Task: estimate the DFT (LDA) result for orthorhombic Be8HfZr3 (No. 69).
Answer: density of states within about 0.4 eV of the Fermi level 0.693 states/eV per atom